{"formula": "Co2 Fe4 Ni1 Pd1", "sg": "P4mm, no. 99", "case": "uniaxial [110] strain of +2%", "xc": "MACE-MPA-0 (machine-learned potential)", "remark": "doubtful: it relaxed to a cell whose proportions differ from the given one's by over 8%", "elastic strain energy [meV/atom]": 1.625, "axial stress under uniaxial loading (tensile positive) [GPa]": 2.200}
{"formula": "Al4SiC4", "sg": "P63mc", "xc": "PBEsol", "harmonic mean of the directional hole effective masses [m_0]": 1.058}
{"formula": "As2 C2 Nb1 Ta5", "sg": "Amm2, no. 38", "xc": "PET-OMat-S (machine-learned potential)", "shear modulus (VRH average) [GPa]": 77.79, "aggregate Young's modulus Y (VRH) [GPa]": 207.3, "isotropic Poisson ratio (VRH)": 0.332, "polycrystalline P-wave velocity [km/s]": 4.873, "speed of sound (shear waves, polycrystal) [km/s]": 2.443, "Debye temperature ΘD from the average sound velocity [K]": 331.3}
{"formula": "Cd5 S2 Se2 Te1", "sg": "P1, no. 1", "case": "ordering with Cm symmetry, 58% of pairs unlike", "xc": "HSEsol", "near-Fermi-level density of states (DOS, window half-width ≈ 0.4 eV) [states/eV per atom]": 0.063}